Within PBEsol ΔSCF on r²SCAN+rVV10 geometries, a surface Ni atom (bonded to H and 9 Ni, and to Si of the adsorbate; 0.1 Å above the adsorbate-free surface's top heavy atom; one of 3 alike) beside the adsorbed product of the step SiH4 → SiH3* + H* on clean (111) surface of nickel (coverage = 1.20/nm2) (remark: its lab check passed, but had no case like this; the product may have lower forms; about the mean of a spin-split line) is found to have a Ni 2p3/2 BE shift from the substrate signal of 0.43 eV.